LAK gives AlTaCl₈ (space group #3) (remark: doubtful: it includes the strain energy of another functional's geometry) a ΔH_f of -1.71 eV atom⁻¹.
PBEsol predicts that thortveitite-type zinc pyrovanadate (+2% biaxial strain in the (010) plane) has an effective mass of electrons of 1.30 m_0.